Simulation summary

Task: estimate the DFT-PBEsol result for Mn7Ga2O6 in C2/m.
Answer: density of states within about 0.4 eV of the Fermi energy 0.475 states/eV per atom, spin polarization near the Fermi level -24.32 % and largest local spin magnetic moment μ_spin 3.147 Bohr magnetons

Q: What does AM05 give for MnPtCu2 in I4/mmm, no. 139 (spins parallel)?
A: The density of states within about 0.4 eV of the Fermi energy is 0.423 states/eV per atom, the spin polarization near the Fermi level is -6.57 % and the largest local spin magnetic moment μ_spin is 3.560 Bohr magnetons.

Q: What does rVV10 give for TaMo3Se6Te2 in Cm, no. 8 (-2% uniaxial strain along [100])?
A: The density of states within about 0.4 eV of the Fermi energy is 0.392 states/eV per atom, the strain energy is 1.382 meV/atom and the axial stress under uniaxial loading (tensile positive) is -1.051 GPa.

Q: What does BEEF-vdW give for NbRu3O8 in C2/m, no. 12 (at 20 GPa)?
A: The density of states within about 0.4 eV of the Fermi energy is 0.688 states/eV per atom.

Task: estimate the DFT-PBEsol result for MgTi2O4 in Cmcm, no. 63 (+1.5% biaxial strain in the (001) plane).
Answer: density of states within about 0.4 eV of the Fermi energy 0.437 states/eV per atom, strain energy 5.227 meV/atom and average in-plane stress (tensile positive) 5.931 GPa

Q: What does DFT (r2SCAN) give for Pd5AuCu8 in Amm2, no. 38 (at 5 GPa)?
A: The density of states within about 0.4 eV of the Fermi energy is 0.369 states/eV per atom.

Task: estimate the DFT-PBEsol result for Ir2Ga5 in C2/c (-3% uniaxial strain along [010], other dimensions held).
Answer: density of states within about 0.4 eV of the Fermi energy 0.191 states/eV per atom, strain energy 10.48 meV/atom and axial stress under uniaxial loading (tensile positive) -7.221 GPa

Q: What does DFT-PBEsol give for Ga2Al5As4Bi3 in R3m (on the lattice of Ga2Al5P4Bi3)?
A: The density of states within about 0.4 eV of the Fermi energy is 0.099 states/eV per atom, the G_Hill is 27.64 GPa, the Young's modulus (Voigt–Reuss–Hill average) is 73.56 GPa, the elastic tensor component C11 is 114.0 GPa, the elastic tensor component C12 is 54.40 GPa and the elastic tensor component C13 is 45.64 GPa.

Q: What does MS-PBEl give for InSb in Cmcm, no. 63 (+1% biaxial strain in the (100) plane) (remark: doubtful: the cells may differ in a second way, such as a distortion that only some of them made, so their differences needn't come from the stated change)?
A: The density of states within about 0.4 eV of the Fermi energy is 0.408 states/eV per atom and the strain energy is 3.533 meV/atom.

Q: What does DFT-PBEsol give for VTi2Si3C6 in P3m1, no. 156?
A: The density of states within about 0.4 eV of the Fermi energy is 0.305 states/eV per atom.

Q: What does DFT-PBEsol give for Li2MnAlO4 in Pmn21?
A: The density of states within about 0.4 eV of the Fermi energy is 0.194 states/eV per atom, the spin polarization near the Fermi level is 100 % and the largest local spin magnetic moment μ_spin is 3.480 Bohr magnetons.

Q: What does PBEsol+SOC give for LaSi3 in Pm-3m, no. 221?
A: The density of states within about 0.4 eV of the Fermi energy is 0.522 states/eV per atom.

Q: What does hybrid DFT (HSE06) give for V5Rh6Ni in Immm, no. 71 (-3% uniaxial strain along [100], other dimensions held)?
A: The density of states within about 0.4 eV of the Fermi energy is 0.554 states/eV per atom, the strain energy is 13.28 meV/atom and the axial stress under uniaxial loading (tensile positive) is -10.95 GPa.

Task: estimate the DFT (r2SCAN) result for CaNi3O4 in Pm-3n, no. 223.
Answer: density of states within about 0.4 eV of the Fermi energy 0.298 states/eV per atom

Task: estimate the DFT-PBEsol result for Cu4Ba2SrCaBi4 in C2/m, no. 12.
Answer: density of states within about 0.4 eV of the Fermi energy 0.203 states/eV per atom, G_Hill 29.34 GPa, Young's modulus (Voigt–Reuss–Hill average) 72.57 GPa, Poisson's ratio ν_H in the Hill approximation 0.237, longitudinal sound velocity v_l (polycrystalline) 3.356 km/s and polycrystalline transverse sound velocity 1.971 km/s

Task: estimate the DFT-PBEsol result for Ru6Al4SiGe in C2/m, no. 12 (+1% uniaxial strain along [100]).
Answer: density of states within about 0.4 eV of the Fermi energy 0.569 states/eV per atom, strain energy 1.269 meV/atom and axial stress under uniaxial loading (tensile positive) 3.141 GPa

Q: What does r²SCAN+rVV10 give for ZrTaSn2Te8 in P2/m, no. 10?
A: The density of states within about 0.4 eV of the Fermi energy is 0.403 states/eV per atom.

Q: What does r²SCAN+rVV10 give for HfZr2Pt4Ge4 in Immm (on the lattice of HfZr2Ni4Ge4)?
A: The density of states within about 0.4 eV of the Fermi energy is 0.244 states/eV per atom.

Q: What does HSE06+D3(BJ) give for C12H8N2Te4 in P-1, no. 2 (at 1 GPa)?
A: The density of states within about 0.4 eV of the Fermi energy is 0.070 states/eV per atom.

Q: What does DFT-PBEsol give for Ta3Pb3C4Ge2 in Pmm2?
A: The density of states within about 0.4 eV of the Fermi energy is 0.547 states/eV per atom.

Q: What does DFT (r2SCAN) give for V10Si6C in P-31m, no. 162 (on the lattice of Mo10Si6C)?
A: The density of states within about 0.4 eV of the Fermi energy is 0.785 states/eV per atom.

Task: estimate the HSE12s result for SrCa7Ni4 in P1, no. 1 (+4.5% biaxial strain in the (100) plane).
Answer: density of states within about 0.4 eV of the Fermi energy 0.611 states/eV per atom

Task: estimate the optB88-vdW result for CoRuNi2Cu8 in I4/mmm.
Answer: density of states within about 0.4 eV of the Fermi energy 0.831 states/eV per atom, spin polarization near the Fermi level -12.15 % and largest local spin magnetic moment μ_spin 1.585 Bohr magnetons

Q: What does rMS-RPBEl give for Rb2CoF4 in I4/mmm, no. 139 (spins ferromagnetic)?
A: The density of states within about 0.4 eV of the Fermi energy is 0.406 states/eV per atom, the spin polarization near the Fermi level is -99.69 % and the largest local spin magnetic moment μ_spin is 2.734 Bohr magnetons.

Q: What does DFT (LDA) give for NiPtAuZn in P4/mmm, no. 123 (spins ferromagnetic)?
A: The density of states within about 0.4 eV of the Fermi energy is 0.975 states/eV per atom and the largest local spin magnetic moment μ_spin is 0.000 Bohr magnetons.

Q: What does DFT-PBEsol give for Li2MgNi3H9 in P-3m1, no. 164 (+3% biaxial strain in the (0001) plane, other dimensions held)?
A: The density of states within about 0.4 eV of the Fermi energy is 0.143 states/eV per atom, the strain energy is 8.260 meV/atom and the average in-plane stress (tensile positive) is 6.440 GPa.

Q: What does TASK give for Ru3Pd3Al5Sn in Cmm2 (-1% biaxial strain in the (001) plane)?
A: The density of states within about 0.4 eV of the Fermi energy is 0.225 states/eV per atom.

Task: estimate the DFT-PBEsol result for Sr4Ga2C in I41/amd, no. 141.
Answer: density of states within about 0.4 eV of the Fermi energy 0.916 states/eV per atom

Task: estimate the DFT-PBEsol result for ScHfCoZn in P4mm (spins alternating (100) planes).
Answer: density of states within about 0.4 eV of the Fermi energy 0.779 states/eV per atom and ΔE vs. the FM-initialized calculation 3.72 meV per Co atom

Task: estimate the r²SCAN+rVV10 result for WS2 in Pa-3.
Answer: density of states within about 0.4 eV of the Fermi energy 0.991 states/eV per atom, G_Hill 64.69 GPa, Young's modulus (Voigt–Reuss–Hill average) 171.2 GPa, E − E_2H 694.5 meV/atom, Poisson's ratio ν_H in the Hill approximation 0.323 and longitudinal sound velocity v_l (polycrystalline) 5.537 km/s
When WS2 (P63/mmc) is measured, the Young's modulus is 302.4 GPa (monolayer).

Q: What does DFT-PBEsol give for Bi in Pnma, no. 62?
A: The density of states within about 0.4 eV of the Fermi energy is 0.503 states/eV per atom.

Q: What does DFT (LDA) give for VMoNi4 in Pmmn, no. 59?
A: The density of states within about 0.4 eV of the Fermi energy is 0.745 states/eV per atom.